Computed values

| Crystal | Space group | Method | States at the Fermi level per eV per atom of its element (Ti 3d) | States at the Fermi level per eV per atom of its element (Ta 5d) | States at the Fermi level per eV per atom of its element (Nb 4d) |
|---|---|---|---|---|---|
| TiTaNb | Fmm2 | r²SCAN | 1.44 | 1.04 | 1.07 |